DFT results

1. La3Y3Li3Mg2Al [Imm2], on the lattice of La3Y3Zn3Mg2Al: r2SCAN lowest Γ-point phonon frequency excluding acoustic modes (imaginary reported as negative) 43.93 cm-1
2. L12 TaRh3: BEEF-vdW heat of formation -0.59 eV/atom
3. CaAuZn2Ge [I4mm, #107]: HSE06 density of states within about 0.2 eV of the Fermi energy 0.264 states/eV per atom
4. HfSnPtSe6 [R3, #146], (0001) plane strained biaxially by -2.4%: LDA calculated band gap E_g 0.63 eV
5. diamond-cubic Ge [Fd-3m]: r²SCAN+D3(BJ) calculated minimum direct band gap 0.462 eV
6. HfNb2Si2C5 [R3m, #160]: r²SCAN+SOC heat of formation -0.06 eV/atom
7. InAl5As4P2 [P3m1]: LDA directionally averaged hole effective mass (harmonic mean) 0.301 m_0
8. CaMnS2O8 [C2/m, #12]: PBEsol (remark: without LO-TO splitting) maximum zone-center phonon frequency (no LO-TO splitting) 1209 cm-1
9. LuRu3B [Pm-3m, #221], in the HfRu3B lattice: mBEEF calculated band gap E_g 0.00 eV
10. Cd2HgZn3S6 [P3m1, #156], (10-10) plane strained biaxially by -1%: GLLB-SC calculated minimum direct band gap 1.922 eV
11. LaOsSi3 [I4mm, #107], (001) plane strained biaxially by -1%: SCAN+rVV10 volume per atom 17.8 A^3/atom
12. Hf3MoZr2C2N4 [Amm2, #38]: PET-OMat-S (machine-learned potential) bulk modulus K 247 GPa